DFT results

According to r2SCAN meta-GGA, Pt3MgO6(021) surface (Cmmm, No. 65) has an adsorption energy of undissociated H2O with the run's XC functional of -1.15 eV.